Task: estimate the Ziman's formula (on r2SCAN's electron-phonon coupling, with PBEsol's spin-orbit correction) result for lutetium tritelluride (LuTe3) (space group Cmcm) (spin-orbit: if heavy).
Answer: temperature coefficient of the phonon-limited resistivity at 300 K (r2SCAN, with any spin-orbit correction) 0.343 % per K

Q: What does Ziman's formula (on r2SCAN's electron-phonon coupling, with PBEsol's spin-orbit correction) give for CaW4C4 (space group I4/m) (spin-orbit: if heavy)?
A: The temperature coefficient of the phonon-limited resistivity at 300 K (r2SCAN, with any spin-orbit correction) is 0.391 % per K.

Task: estimate the Ziman's formula (on r2SCAN's electron-phonon coupling, with PBEsol's spin-orbit correction) result for Th2ScH6 (space group Immm) (spin-orbit: if heavy).
Answer: temperature coefficient of the phonon-limited resistivity at 300 K (r2SCAN, with any spin-orbit correction) 0.414 % per K

Task: estimate the Ziman's formula (on r2SCAN's electron-phonon coupling, with PBEsol's spin-orbit correction) result for K2Ba6Pt3 (space group P-3m1) (spin-orbit: if heavy).
Answer: temperature coefficient of the phonon-limited resistivity at 300 K (r2SCAN, with any spin-orbit correction) 0.338 % per K

Task: estimate the Ziman's formula (on r2SCAN's electron-phonon coupling, with PBEsol's spin-orbit correction) result for WRhPt (space group Imm2) (spin-orbit: if heavy).
Answer: temperature coefficient of the phonon-limited resistivity at 300 K (r2SCAN, with any spin-orbit correction) 0.359 % per K

Task: estimate the Ziman's formula (on r2SCAN's electron-phonon coupling, with PBEsol's spin-orbit correction) result for ScHfAs2 (space group P4/mmm) (spin-orbit: if heavy).
Answer: temperature coefficient of the phonon-limited resistivity at 300 K (r2SCAN, with any spin-orbit correction) 0.358 % per K

Task: estimate the Ziman's formula (on r2SCAN's electron-phonon coupling, with PBEsol's spin-orbit correction) result for MoPt2-type WPt2 (spin-orbit: if heavy).
Answer: temperature coefficient of the phonon-limited resistivity at 300 K (r2SCAN, with any spin-orbit correction) 0.352 % per K

Task: estimate the Ziman's formula (on r2SCAN's electron-phonon coupling, with PBEsol's spin-orbit correction) result for Pt2Al (space group Fm-3m) (spin-orbit: if heavy).
Answer: temperature coefficient of the phonon-limited resistivity at 300 K (r2SCAN, with any spin-orbit correction) 0.358 % per K